| Formula | Symmetry | System | Method | Result |
|---|---|---|---|---|
| Cu₂HgSnTe₂Se₂(100) surface | C2 | - | r2SCAN+rVV10 | ionization potential (IP) 4.9 eV |
| LaY₂Ge₄ | Immm | - | r2SCAN | volume per atom 23 Å3/atom |
| NiTi₂O₅ | Cmcm | - | r2SCAN+U | bulk modulus B 185 GPa |
| Fe₄Ti₂O₉ | Cc | - | r2SCAN+U | volume per atom 10 Å3/atom |
| beta-ditantalum nitride | - | - | r2SCAN | magnetic moment per atom 0.0 Bohr magnetons per atom |
| CrGa₁₅Bi₈P₈(20-3) surface | C2 | - | r2SCAN+rVV10 | surface energy γ 0.7 J/m² |
| BaCaTi₂O₆(102) surface | Amm2 | - | r2SCAN | surface energy γ 1.1 J/m² |
| Ba3Pt4Bi4 | Immm | (017) surface | r2SCAN | work function φ 3.6 eV |